Simulation summary

With rev-vdW-DF2, we obtain for the bond-breaking step that turns adsorbed SiH$_{3}$CH$_{3}$ into adsorbed SiH$_{2}$CH$_{3}$ plus hydrogen adatom on Ni/Si-terminated NiSi(111) (remark: this method missed its lab check) a transition-state energy relative to the adsorbed reactant of 0.18 eV and an E$_{TS}$ relative to the gas-phase reactant of -0.20 eV. Calculations on decomposition of adsorbed Mo(CH$_{3}$)F$_{4}$ to adsorbed MoF$_{4}$ and adsorbed CH$_{3}$ on the Mo(110) surface with rev-vdW-DF2 (remark: this method missed its lab check) yield a transition-state energy relative to the adsorbed reactant of 0.64 eV. With optB88-vdW//rev-vdW-DF2, we obtain for Cl atom transfer from adsorbed SiHCl to the Si-terminated NbSi$_{2}$(10-12) surface, leaving SiH* (remark: the same calculation in rev-vdW-DF2 missed its lab check; the saddle is mainly another motion than the bond's breaking) a transition-state energy relative to the adsorbed reactant of 0.33 eV. With optB88-vdW//rev-vdW-DF2, we obtain for the reaction IrCp(CO)2* → IrCp(CO)* + CO* on Si-terminated IrSi(011) (axes b < a < c) (remark: the same calculation in rev-vdW-DF2 missed its lab check) a transition-state energy relative to the adsorbed reactant of 0.00 eV and an E$_{TS}$ relative to the gas-phase reactant of -2.04 eV. With rev-vdW-DF2, we obtain for NH$_{2}$NH(ads) → NHNH(ads) + H(ads) on the Ir(111) surface (remark: this method missed its lab check) a transition-state energy relative to the adsorbed reactant of 1.05 eV. With optB88-vdW//rev-vdW-DF2, we obtain for the bond-breaking step that turns adsorbed CH$_{3}$CH(CH$_{3}$)CH$_{3}$ into adsorbed CH$_{3}$CH(CH$_{2}$)CH$_{3}$ plus hydrogen adatom on Al/Ni-terminated NiAl(110) (remark: the same calculation in rev-vdW-DF2 missed its lab check) a transition-state energy relative to the adsorbed reactant of 1.50 eV and an E$_{TS}$ relative to the gas-phase reactant of 1.05 eV. With RPBE//rev-vdW-DF2, we obtain for the reaction Rh(CH3CH(CH2)CH3)(CO)2* → Rh(CH3C(CH2)CH3)(CO)2* + H* on Al/Rh-terminated RhAl(110) (remark: the barrier may be too low, as DFT didn't follow the whole path) a transition-state energy relative to the adsorbed reactant of 0.30 eV. With rev-vdW-DF2, we obtain for the reaction Ni(dmap)2* → Ni(dmap)* + dmap* on Ni-terminated δ-Ni2Si(100) (axes b < a < c) (dmap: 1-dimethylamino-2-propoxide) (remark: this method missed its lab check; DFT didn't follow the whole path) a transition-state energy relative to the adsorbed reactant of 0.43 eV and an E$_{TS}$ relative to the gas-phase reactant of -2.22 eV. With optB88-vdW//rev-vdW-DF2, we obtain for the reaction TiCp2* → Ti(cyclo[CCHCHCHCH])(Cp)* + H* on Al-terminated Al3Ti(110) (remark: the same calculation in rev-vdW-DF2 missed its lab check; a bond is so stretched that an adsorbate may be little more than its pieces; the barrier may be too low, as DFT didn't follow the whole path) a transition-state energy relative to the adsorbed reactant of 0.77 eV. Calculations on the dissociation of adsorbed CH$_{3}$CC to adsorbed CH$_{3}$C and C on the Al termination of γ-TiAl(110) with rev-vdW-DF2 (remark: this method missed its lab check) yield a transition-state energy relative to the adsorbed reactant of 1.20 eV. With optB88-vdW//rev-vdW-DF2, we obtain for the reaction CHCHCHC* → CCHCHC* + H* on W(110) (remark: the same calculation in rev-vdW-DF2 missed its lab check) a transition-state energy relative to the adsorbed reactant of 0.65 eV. With r²SCAN+rVV10//rev-vdW-DF2, we obtain for the elementary step SiI$_{3}$OH* + * → SiI$_{3}$* + OH* on tetragonal MoSi$_{2}$(112) with Si termination (remark: the same calculation in rev-vdW-DF2 missed its lab check; only an estimate, as no saddle converged; further bonds break past the saddle) a transition-state energy relative to the adsorbed reactant of 0.36 eV and an E$_{TS}$ relative to the gas-phase reactant of -0.53 eV. With optB88-vdW//rev-vdW-DF2, we obtain for the reaction CH3NH2* → CH3NH* + H* on Co(0001) (remark: the same calculation in rev-vdW-DF2 missed its lab check) a transition-state energy relative to the adsorbed reactant of 1.19 eV and an E$_{TS}$ relative to the gas-phase reactant of 0.09 eV. With r²SCAN+rVV10//rev-vdW-DF2, we obtain for the decomposition of the TaCl adsorbate to Ta and Cl adatoms on silicon-terminated TaSi$_{2}$(10-12) (remark: the same calculation in rev-vdW-DF2 missed its lab check) a transition-state energy relative to the adsorbed reactant of 1.75 eV. With r²SCAN+rVV10//rev-vdW-DF2, we obtain for CH$_{2}$NH(ads) → CHNH(ads) + H(ads) on the Rh(111) surface (remark: the same calculation in rev-vdW-DF2 missed its lab check; the slab's lower magnetic state isn't used) a transition-state energy relative to the adsorbed reactant of 0.39 eV and an E$_{TS}$ relative to the gas-phase reactant of -1.57 eV. With optB88-vdW//rev-vdW-DF2, we obtain for the reaction Co(iPr-amd)2* → Co(CH3CH(CH3)NC(CH2)NCH(CH3)CH3)(iPr-amd)* + H* on Si-terminated CoSi2(111) (iPr-amd: N,N'-diisopropylacetamidinate) (remark: the same calculation in rev-vdW-DF2 missed its lab check) a transition-state energy relative to the adsorbed reactant of 0.90 eV and an E$_{TS}$ relative to the gas-phase reactant of -1.95 eV.